Simulation summary

Compound, Space group, System, Functional, Work function [eV]
TiNiGe2(1 0 0) surface, No. 129, d_slab = 7.4 Å, DFT (LDA), 4.60
CrRh3(3 1 1) surface, No. 221, d_slab = 4.5 Å, PBEsol+SOC, 5.02